Simulation summary

[r²SCAN+rVV10] amorphous SiOCN with 11% H (modelled as Si40O40N18C10H14), reaction Si-N + HCl → Si-Cl + H-N of one molecule with one Si-N bond, at one 1.69 Å bond picked for a low transition state, with the attacked Si bonded to 2 O and 2 N, and the leaving N to 1 H and 2 Si at angles of 117° and 135° to the bond (remark: the glass is a bond-switching model; the highest of 2 saddles; the attacked bond doesn't fully break; a higher saddle may lie on the way): ZPE(TS) − ZPE(free gas) − ZPE(empty glass) = 0.15 eV
[r²SCAN on HSE06 geometries] 4H-silicon carbide, O at an interstitial site, 4H polytype, charge +1, spin 1/2, about Cs symmetry, nucleus: O with 1 C at 1.39 Å and 2 Si at 1.76 Å, part of the defect, 1.39 Å from the atom with the most spin: oxygen-17 quadrupole coupling constant (QCC) = 9.87 MHz, net spin within the atom's Voronoi cell = 0.054 electrons
[PBEsol] Σ5 (001) twist grain boundary in rock-salt TiC (remark: not checked against measurements): grain boundary energy = 1.680 J/m²
[r²SCAN+rVV10] w-GaN with 6.25% O on the anion sublattice and 2.08% compensating vacancies on the cation sublattice, stress-free, Ga47N45O3 cell, uniform polarization reversal through the layered hexagonal structure: volume per cation at the transition state = 22.09 Å3, c/a ratio at the transition state = 1.415, computed bandgap (at the transition state) = 1.97 eV
[rev-vdW-DF2//r²SCAN+rVV10] Mo(NMe2)4 adsorbed on amorphous Si2N2O with 1.7 NH2, 3.4 OH and 3.4 NH per nm², coverage 0.85 per nm², intact (remark: not checked against measurements; one small patch, and a learned potential made the glass; the surface is metastable, as it has a lower form): E_slab+ads − E_slab − E_ads,free = -0.71 eV
[transition-state theory on optB88-vdW//r²SCAN+rVV10] amorphous SiO2 with 4.1×10¹⁴ OH/cm², reaction O-[C3H9Si]* + HfCp(OMe)3 → O-Hf(C5H5)(OMe)2* + [C3H9Si]OMe (HfCp(OMe)3 = (cyclopentadienyl)trimethoxohafnium) at a full inhibitor layer of (dimethylamino)trimethylsilane (bound by SiMe3(NMe2) + H* → SiC3H9* + C2H7N; 2.8 per nm²), less one molecule per cell,, 1.45 nm² cell, gas at 10 Pa (remark: not checked against measurements; an unconfirmed saddle; one patch of a glass that a learned potential made; the separated products may be too high; the slab has a lower form; with estimated vibrations): log10 of the net rate per site in s⁻¹ at 150 °C, ignoring competing reactions = -16.3, log10 of the net rate per site in s⁻¹ at 250 °C, ignoring competing reactions = -14.2, log10 of the net rate per site in s⁻¹ at 350 °C, ignoring competing reactions = -12.8
[r²SCAN on r²SCAN+rVV10 geometries] a free-standing (-111) film of 6 cation layers cut from monoclinic (P21/c) HfO2, bare, doped with 2 Gd for Hf and 1 O vacancy per 44 Å² cell, dopants in the middle layers (remark: not checked against measurements): solution energy relative to bixbyite Gd2O3 and monoclinic HfO2 = 0.832 eV per Gd, magnitude of the change in the vacuum-level step ΔE_vac due to doping = 0.57 eV
[RPBE on r²SCAN+rVV10 geometries] one Ru atom on free-standing monolayer h-BN with an isolated B vacancy, rim-substituted by 3 O atoms (remark: not checked against measurements; assumes that the spin changes freely): barrier to cross the sheet from its landing position = 2.13 eV
[ωB97M-V//PBE0-D3(BJ)] the gas-phase reaction In(dmap) + H2O → In(OH) + Hdmap, dmap: 1-dimethylamino-2-propoxo (remark: not checked against measurements): enthalpy change of the reaction at 298 K = 34.1 kJ mol⁻¹, reaction Gibbs energy, Δ_rG, at T = 298 K and p = 1 bar = 27 kJ mol⁻¹, reaction Gibbs energy, Δ_rG, at T = 500 K and p = 1 bar = 22 kJ mol⁻¹, reaction Gibbs energy, Δ_rG, at T = 700 K and p = 1 bar = 17 kJ mol⁻¹
[HSE06 (partly with r²SCAN force constants) + T-matrix and Boltzmann transport] m-zirconia, B atom occupying a Zr lattice site, charge -1, B relaxed off the site, like an interstitial beside a vacancy, no free-carrier scattering, 1e20 defects/cm³, averaged over directions (remark: the same calculation in r2SCAN missed its lab check on dopants that give free carriers; the defect's scattering is probably a little low; the host's anharmonic force constants fit less well than usual): reduction in lattice thermal conductivity at 300 K = 21 %, defect contribution to the thermal resistivity at 300 K = 23 m K/kW
[r²SCAN+rVV10] hydrogenated amorphous SiC with 42 atomic percent hydrogen (simulated as Si40C44H60), reaction Si-H + HF → Si-F + H2 of one molecule with one Si-H bond, at one 1.49 Å bond picked as typical, with the attacked Si bonded to 2 H and 2 C, and the leaving H to 1 Si, at the transition state (remark: the glass is a bond-switching model): ν_imag (rest of the glass frozen) = 732 cm⁻¹, distance of the departing hydrogen atom from the attacked silicon atom = 1.73 angstrom, separation between the Si under attack and the incoming molecule's F = 2.12 angstrom, r(F_mol···H_transferred) = 1.28 angstrom, interatomic distance from the departing H to the transferring H = 0.91 angstrom
[r²SCAN + SOC + Boltzmann transport with a constant relaxation time] YRu3B2 in P6/mmm, r2SCAN structure (remark: the same calculation in r2SCAN missed its lab check on Hall coefficients for a constant mean free path): ordinary R_H at 295 K (H ∥ a, low-field limit, negative if electron-like) = 1.61 ×10⁻¹⁰ m³/C, R_H (ordinary, B → 0, B ∥ c, T = 295 K, negative if electron-like) = -0.221 ×10⁻¹⁰ m³/C, direction-averaged initial slope dρ_H/dB of the ordinary Hall resistivity at 295 K (negative if electron-like) = 1.00 ×10⁻¹⁰ m³/C
[LAK on r²SCAN geometries] amorphous phase of In-Ga-Zn-O with 2:1:2 cation stoichiometry, O atom (bonded to 3 In; 2.97 Å from the defect) at an O vacancy holding one H (charge +1; as H on metal; the missing O was bonded to 3 In and 1 Ga; nearest metals Ga at 1.8 Å, In at 2.4 Å, In at 2.5 Å, In at 2.5 Å and Ga at 3.6 Å) (remark: such values missed their lab check; a learned potential made the glass): ¹⁷O quadrupole coupling C_Q (eQV_zz/h) = 4.94 MHz
[HSE06 on r²SCAN+rVV10 geometries] bilayer of α-In2Se3 (fourfold side down) in AbBcA CbBaC stacking, sites lettered from the bottom, anions in capitals (remark: not checked against measurements; a layer's own planes slip at some shifts, so it may keep its form only by symmetry): computed bandgap = 0.20 eV
[binary-encounter-Bethe (BEB) theory on Hartree-Fock orbitals with an ωB97M-V threshold] gaseous MgClBr, name: bromochloromagnesium (remark: not checked against measurements): Maxwellian electron-impact ionization rate coefficient at T_e = 2 eV = 2.8e-16 m³/s, Maxwellian electron-impact ionization rate coefficient at T_e = 3 eV = 2.5e-15 m³/s, Maxwellian electron-impact ionization rate coefficient at T_e = 5 eV = 1.6e-14 m³/s, Maxwellian electron-impact ionization rate coefficient at T_e = 10 eV = 8e-14 m³/s
[PBE0-D3(BJ)//ωB97X-D3(BJ)] electron-impact cracking of OsO2F gas to OsOF⁺ + O + 2e⁻ (remark: not checked against measurements; a ground state's spin is unsure): thermochemical onset at 0 K = 15.59 eV
[transition-state theory on optB88-vdW//r²SCAN+rVV10 (no better than guessing on published processes)] clean Ru(0001) vs. a-Si3N4 bearing 4.3 NH2/nm² and 4.3 NH/nm², initial uptake of bis(ethylcyclopentadienyl)ruthenium after the inhibitor butylamine (100 Pa; a layer with a one-molecule gap in each cell wherever it stays), precursor at 10 Pa (remark: r2SCAN+rVV10 missed its lab check on sticking probabilities; first steps on ideal surfaces, not a film's selectivity; one patch of a glass that a learned potential made; the slab has a lower form; this approach missed its lab check on selectivity; uptake on Ru(0001) may be too high; uptake on Si3N4 is rough): log10 of the Ru(0001)/Si3N4 uptake rate ratio at 250 °C = 17.7, log10 of the Ru(0001)/Si3N4 uptake rate ratio at 350 °C = 15.5
[optB88-vdW//rev-vdW-DF2] rocksalt hafnium carbide in No. 225 (remark: not checked against measurements): formation energy = -1.02 eV/atom; vs experiment: formation enthalpy -230.1 kJ/mol (298 K)
[RPBE//rev-vdW-DF2] Ti(CH3)(NH2)Cp2 adsorbed on N/Ti-terminated TiN(100) (remark: the same calculation in rev-vdW-DF2 missed its lab check): formation energy relative to Ti(s), CH4(g), NH3(g) and H2(g) = 12.40 eV
[r²SCAN+rVV10] amorphous HfO2 with 6.7 OH per nm², inhibitor layer of butylphosphonic acid (bound by BuPO3H2 + OH* → PC4H10O3* + H2O), 1.19 nm² cell, 0.8 molecules per nm² (remark: one patch of a glass that a learned potential made; sensitive to the site; some protons have moved): fraction of surface area covered by the molecules' vdW spheres = 0.34, maximum gap diameter, d_max = 7.4 angstrom, average layer height above the surface, taken at the molecules' uppermost atoms = 3.1 angstrom
[LAK on r²SCAN geometries] InGaZnO4 with an amorphous structure, In atom (bonded to 5 O; 3.48 Å from the defect) at an O vacancy (charge +2; the missing O was bonded to 1 In, 2 Ga and 1 Zn; nearest metals Ga at 2.2 Å, Ga at 2.2 Å, In at 2.3 Å, Zn at 2.7 Å and In at 3.3 Å) (remark: such values missed their lab check, which had only other elements; a learned potential made the glass): C_Q(¹¹⁵In) = -260 MHz
[r2SCAN] amorphous phase of In-Ga-Zn-O with 2:2:1 cation stoichiometry, In atom (neighbours O at 2.10, 2.11, 2.13, 2.14 and 2.28 Å; nearest metal Zn at 3.10 Å; 3.76 Å from the defect) at interstitial H (charge +1; as a hydroxyl; nearest metals Ga at 2.3 Å, Ga at 2.5 Å, Ga at 2.6 Å, In at 2.7 Å and In at 3.5 Å) (remark: not checked against measurements; a learned potential made the glass; includes a lasting rearrangement of the glass; without the cell's charged background, about 0.2 eV higher per unit of positive charge; with the core hole its sign may differ): initial-state contribution to the In 1s binding energy shift from the average over In atoms in the defect-free film = 0.12 eV, In 1s BE shift (initial state only, same atom, defective minus pristine) = 0.22 eV
[r²SCAN+rVV10] pristine AlN(10-10), etch step HF(g) → F (on 1 Al) + H (on 1 N) (HF splitting its H-F bond, starting over Al and N), 0.93 nm² cell (remark: charges from the smooth valence density): Σq_Bader (gas-derived atoms, products adsorbed) = -0.45 e
[ωB97X-D3(BJ)] vapor-phase SiH2 insertion into a bond of SiHCl3 producing SiH3SiCl3: Hirshfeld charge on the less positive Si at the reaction site in the product = 0.22 e, Hirshfeld charge on the more positive Si at the reaction site in the product = 0.26 e
[PBEsol] La,Ga-codoped polar orthorhombic (Pca2_1) ZrO2 with La on 3.12% and Ga on 3.12% of the cation sites and compensating vacancies on 1.56% of the O sites, stress-free, one quasi-random Zr30LaGaO63 cell, uniform polarization reversal through the tetragonal structure (remark: not checked against measurements): switching barrier E_b = 23.7 meV per formula unit, total energy change on polarization reversal with the dopant configuration frozen = 16.6 meV per formula unit, P_s along c (ΔP/2) = 48.0 μC/cm2
[rev-vdW-DF2 on r²SCAN+rVV10 geometries] Si44N62H26 supercell representing amorphous SiN:H with 20 at% H, reaction Si-N + CH3OH → Si-OCH3 + H-N of one molecule with one Si-N bond, at one 1.79 Å bond picked for a low transition state, with the attacked Si bonded to 1 H and 3 N, and the leaving N to 1 H and 2 Si at angles of 119° and 126° to the bond (remark: barely checked against measurements; the glass is a bond-switching model; probably about 0.2 eV too low, to judge by coupled cluster on molecules): activation barrier ΔE‡ referenced to the molecule's most stable precursor state at the bond = 0.44 eV
[DD-r²SCAN] wurtzite gallium nitride, N-on-Ga antisite, net spin 1 μB at charge +1 and 0 μB at charge 0 (remark: such values missed their lab check): E_em for electron capture at q = +1 (vertical, if radiative) = 0.94 eV, vertical absorption energy for exciting an electron from the defect at charge 0 to the conduction band = 2.30 eV, vertical emission energy for recombination of a valence band hole with the defect in charge state 0 = 1.39 eV, vertical photoionization energy for hole emission from charge state +1 = 2.75 eV
[LAK on r²SCAN geometries] amorphous GaZnO_x (Ga/Zn = 1/2), hydroxyl's O at interstitial H (charge -1; with two electrons trapped on metals) (remark: such values missed their lab check; a learned potential made the glass; some sites may ionize in a larger cell; some sites include a lasting rearrangement of the glass; most sites are probably less stable than at charge +1): ¹⁷O NMR quadrupolar coupling magnitude abs(C_Q), averaged over 8 sites = 5.74 MHz, ¹⁷O NMR quadrupolar coupling magnitude abs(C_Q), lowest of 8 sites = 3.00 MHz, maximum absolute nuclear quadrupole coupling constant C_Q of oxygen-17 among 8 sites = 6.81 MHz, 1σ dispersion in the magnitude of C_Q (e²qQ/h) for ¹⁷O over 8 sites = 1.27 MHz
[RPBE//rev-vdW-DF2] adsorbed Al(C2H5)Br2 on the Al-terminated γ-TiAl(110) surface (remark: the same calculation in rev-vdW-DF2 missed its lab check on binding energies): harmonic Gibbs free energy of adsorption at 10 Pa and 200 °C = 0.45 eV, harmonic Gibbs free energy of adsorption at 10 Pa and 300 °C = 0.73 eV, harmonic Gibbs free energy of adsorption at 10 Pa and 400 °C = 1.00 eV
[harmonic transition-state theory on r²SCAN+rVV10//rev-vdW-DF2] splitting of surface-bound SiCH3 into surface-bound CH3 and one silicon adatom on the nickel/silicon-terminated (111) face of NiSi (remark: the same calculation in rev-vdW-DF2 missed its lab check on barriers): log10 of the forward rate constant in s⁻¹ at 200 °C = 0.4, log10 of the forward rate constant in s⁻¹ at 300 °C = 2.5, log10 of the forward rate constant in s⁻¹ at 400 °C = 3.9, log10 of the site-normalized backward rate constant in s⁻¹ at unit coverages, 300 °C = -0.4
[B3LYP-D4/C-PCM] intermediate in the aqueous cleavage of the Si-Br bond of SiH2(SiH3)-Br (a cluster model of silicon after a halogen's etch) by HF, 3 further explicit waters, etchant at 1 mol/L, associative path; at this point: adduct: Si–Br_LG distance (LG: leaving group) = 2.848 angstrom, Si-F bond length (entering group) = 1.730 angstrom, bond angle between the newly attached and departing groups = 179 °
[harmonic transition-state theory on optB88-vdW//rev-vdW-DF2] the reaction CCHCHCHC* → CHCHCHC* + C* on Al/Sc-terminated Al3Sc(111) (remark: the same calculation in rev-vdW-DF2 missed its lab check on barriers): log10 of the forward rate constant in s⁻¹ at 200 °C = 0.2, log10 of the forward rate constant in s⁻¹ at 300 °C = 2.4, log10 of the forward rate constant in s⁻¹ at 400 °C = 4.0